First-principles data

crystal; symmetry; system; method; surface formation energy [J/m^2]
AuPt; No. 123; (110) surface plane, t_film = 8.0 Å; EAM (force field); 1.46
Ga3SbAs2; No. 156; (11-20) surface plane, t_film = 8.4 Å; PET-MAD-S 1.6 (machine-learned potential); 0.59